1. RuCo3Cu (R3m): r²SCAN net moment 1.20 μB/atom
2. Ge4SeSn4Te7 (P1), neutral tellurium antisite on the germanium site (Te_Ge) (site 2 of 4), vs. pure elements, 32 atoms/cell: DFT-LDA (remark: doubtful: it includes the strain energy of another functional's geometry) defect formation energy 0.77 eV